First-principles data

r²SCAN on r²SCAN+rVV10 geometries run on uncovered (110) face of tungsten, surface W atom (bonded to 10 W, and to 2 C of the adsorbate; 0.1 Å above the adsorbate-free surface's top heavy atom) beside intact adsorbed ZrCp(NMe2)3, surface concentration Γ = 0.88 nm⁻² (remark: partly dissociated, with a bond stretched by over 18%) finished: W Bader charge (ground state) = 0.28 e, Bader charge of W with the core hole (hole charge included) = -0.31 e